Calculated properties

With DFT-LDA, we obtain for zinc blende AlN with Y on 8.33% of the cation sites (stress-free, one quasi-random Al44Y4N48 cell) (remark: the same calculation in HSE06 missed its lab check) a theoretical band gap E_g (counting any defect levels) of 2.93 eV.

With DFT-LDA, we obtain for polar orthorhombic ZrO2 (No. 29) with La on 12.5% of cation sites, filling adjacent cation planes perpendicular to the b axis one after another, and compensating vacancies on 3.12% of O sites (fully relaxed Zr28La4O62 supercell) (remark: not checked against measurements) a theoretical band gap E_g (counting any defect levels) of 3.50 eV.

With r2SCAN+rVV10, we obtain for polar orthorhombic (Pca21) Hf0.5Zr0.5O2 with Ga on 12.5% of the cation sites and compensating vacancies on 3.12% of the O sites ((111) film at +2% biaxial strain, one quasi-random Hf14Zr14Ga4O62 cell) (remark: not checked against measurements; the polar phase is strongly distorted) a theoretical band gap E_g (counting any defect levels) of 4.10 eV.

Calculations on brookite TiO2 with 1 Al for Ti and 1 F for O in 8 formula units (lowest-energy configuration found, zero stress, space group P1) with HSE06 on r2SCAN+rVV10 geometries (remark: not checked against measurements; the brookite cell's phonons weren't tested) yield a theoretical band gap E_g of 4.04 eV.

Calculations on rock salt AlN with Sc on 50% of the cation sites (stress-free, one quasi-random Al24Sc24N48 cell) with HSE06 on r2SCAN+rVV10 geometries (remark: this method missed its lab check) yield a theoretical band gap E_g (counting any defect levels) of 1.99 eV.

With HSE06 on r2SCAN+rVV10 geometries, we obtain for ZrO2:Ce (Pca2₁, Ce on 6.25% of cation sites) (Zr30Ce2O64 SQS supercell, one configuration, matched to the polar phase's (001) plane at -2% biaxial strain, own lowest-energy orientation) (remark: not checked against measurements) a theoretical band gap E_g (counting any defect levels) of 4.02 eV.

With HSE06 on r2SCAN+rVV10 geometries, we obtain for wurtzite AlN alloyed with In at 16.7% of the cation sites ((0001)-oriented film at +1% epitaxial strain, biaxial, one Al40In8N48 special quasirandom structure, uniform switching through the hexagonal layered (h-BN-type) phase) a theoretical band gap E_g (at the transition state) of 3.61 eV.

With DFT (PBEsol), we obtain for vacancy-compensated Tm-doped Hf0.5Zr0.5O2 (monoclinic, P21/c) with 18.8% Tm on cation sites and 4.69% vacancies on O sites (fully relaxed Hf13Zr13Tm6O61 supercell, one special quasi-random structure) (remark: not checked against measurements; 4f levels left out) a theoretical band gap E_g (counting any defect levels) of 3.60 eV.

Calculations on polar orthorhombic (Pca21) ZrO2 with Sc on 3.12% of the cation sites and F on 1.56% of the anion sites (fully relaxed Zr31ScO63F supercell, one special quasi-random structure) with HSE06 on r2SCAN+rVV10 geometries (remark: not checked against measurements) yield a theoretical band gap E_g (counting any defect levels) of 5.52 eV.

Calculations on wurtzite AlN alloyed with In at 33.3% of the cation sites ((0001) film, biaxial strain ε = -1%, one quasi-random cation arrangement in an Al32In16N48 cell) with HSE06 on r2SCAN+rVV10 geometries (remark: this method missed its lab check) yield a theoretical band gap E_g (counting any defect levels) of 3.25 eV.

Calculations on the tetragonal (P42/nmc) phase of HfO2 doped with Al on 12.5% of cation sites, with 3.12% of the O sites vacant for charge compensation (Hf28Al4O62 SQS supercell, one configuration, matched to the polar phase's (111) plane at +2% biaxial strain, own lowest-energy orientation) with HSE06 on r2SCAN+rVV10 geometries (remark: not checked against measurements; the tetragonal cell is distorted, and is tetragonal only on average) yield a theoretical band gap E_g (counting any defect levels) of 6.03 eV.

With DFT-LDA, we obtain for B3 (zinc blende) GaN substitutionally doped with 8.33 cation% Mg and 8.33 anion% O (fully relaxed Ga44Mg4N44O4 supercell, one special quasi-random structure) (remark: the same calculation in HSE06 missed its lab check) a theoretical band gap E_g (counting any defect levels) of 1.83 eV.

With r2SCAN+rVV10, we obtain for the 180° polarization domain wall on the (100) plane of orthorhombic ZrO2 (space group No. 29, Pca2_1) (with the tetragonal pattern reversed and the polar layers in register, strained across the polar axis by 0% along a and -3% along b) (remark: not checked against measurements) a theoretical band gap E_g (of a single domain, on the supercell's k-mesh) of 4.33 eV, a theoretical band gap E_g (with the walls, on the supercell's k-mesh) of 4.17 eV, a valence band edge relative to the single-domain value of 0.11 eV and a conduction band edge energy referenced to the single-domain conduction band edge of -0.04 eV.

Calculations on an antiparallel two-layer stack with the lower GaSe layer on AbbA sites and the upper PtSe2 layer on CbA sites (site order bottom to top, uppercase = anion, coherently strained layers) with HSE06 on r2SCAN+rVV10 geometries (remark: not checked against measurements) yield a theoretical band gap E_g of 1.75 eV.

With DD-PBE0 on r2SCAN+rVV10 geometries, we obtain for a coherent, periodic (110) multilayer of perovskite-phase SrTiO3 and BaTiO3 (stress-free Pm phase, 3/1 periodicity in cation planes) (remark: not checked against measurements) a theoretical band gap E_g of 3.43 eV.

Calculations on 1L-SnS2 on polar 1L-Ga2Se3 (α-In2Se3 type) (cells: 1×1 on 1×1, strained to fit: polar layer, polar-layer dipole: away from SnS2, contact side: sixfold (CN = 6)) with optB86b-vdW (remark: not checked against measurements) yield a theoretical band gap E_g of 0.54 eV.

With DFT-LDA, we obtain for antipolar o-ZrO2 (Pbca) containing 12.5% Gd and 6.25% Ge on a cation basis plus compensating V_O on 3.12% of the O sublattice (fully relaxed Zr26Gd4Ge2O62 supercell, one special quasi-random structure) (remark: not checked against measurements; 4f levels left out) a theoretical band gap E_g (counting any defect levels) of 3.66 eV.

With DFT-LDA, we obtain for perovskite-type SrTiO3 in which zinc replaces 1 of the titanium atoms and lanthanum replaces 2 of the strontium atoms in 4 formula units (lowest-energy configuration found, zero stress, space group P1) (remark: not checked against measurements) a theoretical band gap E_g of 1.56 eV.

With HSE06 on r2SCAN+rVV10 geometries, we obtain for polar orthorhombic (Pca21) ZrO2 with Ca on 3.12% of the cation sites and compensating vacancies on 1.56% of the O sites ((111) thin film, in-plane biaxial strain +1%, one Zr31CaO63 quasirandom supercell, homogeneous ferroelectric switching along the polar/spacer layer-exchange path) a theoretical band gap E_g (at the transition state) of 5.31 eV.

With HSE06 on r2SCAN+rVV10 geometries, we obtain for non-polar orthorhombic (Pbcn) HfO2 with Ca on 3.12% of the cation sites, compensating vacancies on 1.56% of the O sites and uncompensated vacancies on 1.56% of the O sites (fully relaxed Hf31CaO62 supercell, one special quasi-random structure) (remark: not checked against measurements) a theoretical band gap E_g (counting any defect levels) of 2.36 eV.

Calculations on antipolar o-ZrO2 (Pbca) containing 3.12% La and 3.12% Gd on a cation basis plus compensating V_O on 1.56% of the O sublattice (fully relaxed Zr30LaGdO63 supercell, one special quasi-random structure) with HSE06 on r2SCAN+rVV10 geometries (remark: not checked against measurements; 4f levels left out) yield a theoretical band gap E_g (counting any defect levels) of 5.05 eV.

With r2SCAN+rVV10, we obtain for Ca-alloyed SrTiO3 perovskite with 7 Ca on the Sr sublattice per 8 formula units (one quasi-random cell, stress-free, space group Pm) (remark: not checked against measurements) a theoretical band gap E_g of 2.79 eV.

With HSE06 on r2SCAN+rVV10 geometries, we obtain for polar orthorhombic (Pca21) Hf0.5Zr0.5O2 with Ba on 3.12% of the cation sites and compensating vacancies on 1.56% of the O sites (fully relaxed Zr16Hf15BaO63 supercell, one special quasi-random structure) (remark: not checked against measurements) a theoretical band gap E_g (counting any defect levels) of 5.40 eV.

Calculations on Zr-alloyed SrTiO3 perovskite with 1 Zr on the Ti sublattice per 4 formula units (P1 phase, epitaxially strained in the (110) plane to match SrRuO3) with HSE06 on r2SCAN+rVV10 geometries (remark: not checked against measurements; for one orientation of the dopants) yield a theoretical band gap E_g of 3.84 eV.

Calculations on polar orthorhombic (Pca21) ZrO2 with Ga on 12.5% of the cation sites and F on 6.25% of the anion sites (cell relaxed to zero stress, single Zr28Ga4O60F4 SQS, all units switched together through Pbcm, oxygen penetrating the cation planes) with HSE06 on r2SCAN+rVV10 geometries yield a theoretical band gap E_g (at the transition state) of 5.35 eV.

With HSE06 on r2SCAN+rVV10 geometries, we obtain for P42/nmc HfO2 containing 6.25 cation% La, 6.25 cation% Sc and compensating vacancies on 3.12% of O sites (fully relaxed Hf28La2Sc2O62 supercell, one special quasi-random structure) (remark: not checked against measurements; the tetragonal cell is distorted, and is tetragonal only on average) a theoretical band gap E_g (counting any defect levels) of 5.88 eV.

With DFT-LDA, we obtain for the tetragonal (P42/nmc) phase of Hf0.5Zr0.5O2 doped with Er on 6.25% of cation sites, with 1.56% of the O sites vacant for charge compensation (Hf15Zr15Er2O63 SQS supercell, one configuration, matched to the polar phase's (001) plane at 0% biaxial strain, own lowest-energy orientation) (remark: not checked against measurements; the tetragonal cell is distorted, and is tetragonal only on average; 4f levels left out) a theoretical band gap E_g (counting any defect levels) of 4.13 eV.

Calculations on a 5-layer stack of BN in Ab Ca Ac Ca Ab stacking (stacking written from the bottom layer up, anion sites capitalized) with optB86b-vdW (remark: not checked against measurements) yield a theoretical band gap E_g of 4.27 eV.

Calculations on polar orthorhombic (space group No. 29) ZrO2 co-substituted with Y (6.25% of cation sites) and Ce (3.12% of cation sites) plus compensating O-site vacancies (1.56% of O sites) (cell relaxed to zero stress, single Zr29Y2CeO63 SQS, all units switched together through Pbcm, oxygen penetrating the cation planes) with HSE06 on r2SCAN+rVV10 geometries yield a theoretical band gap E_g (at the transition state) of 3.46 eV.

With DFT-LDA, we obtain for Ce-doped t-HfO2 (P42/nmc, 37.5% Ce on cation sites) (fully relaxed Hf20Ce12O64 supercell, one special quasi-random structure) (remark: not checked against measurements; the tetragonal cell is distorted, and is tetragonal only on average) a theoretical band gap E_g (counting any defect levels) of 2.02 eV.

With r2SCAN+rVV10, we obtain for an antiparallel bilayer of WS2 in AbA BaB stacking (sites lettered from the bottom, anions in capitals) (remark: not checked against measurements) a theoretical band gap E_g of 1.55 eV.

With HSE06 on r2SCAN+rVV10 geometries, we obtain for orthorhombic HfO2 (Pbcn, nonpolar) doped with 3.12 cation% V and 1.56 anion% N (fully relaxed Hf31VO63N supercell, one special quasi-random structure) (remark: not checked against measurements) a theoretical band gap E_g (counting any defect levels) of 4.01 eV.